DFT results

According to DFT (r2SCAN), a neutral N vacancy (site 3 of 7) in HfZr5NbN7 (R3m) (42-atom cell, from the pure elements) has an E_f of 2.35 eV.
According to r²SCAN+rVV10, a neutral H interstitial in CoPd9Cu2 (P4/mmm) (48-atom cell, from the pure elements) (remark: not the ground state) has an E_f of 0.01 eV.
According to PET-MAD-S 1.6 (machine-learned potential), a neutral copper monovacancy in intermetallic ZrCuGa (F-43m) (48-atom simulation cell, with respect to the elemental phases) has an E_f of 0.49 eV.
At the PET-MAD-S 1.6 (machine-learned potential) level, neutral antisite tungsten on the gallium sublattice in tungsten gallium silicide W2GaSi3 (P4mm) (24-atom simulation cell, with respect to the elemental phases) shows an E_f of 1.31 eV.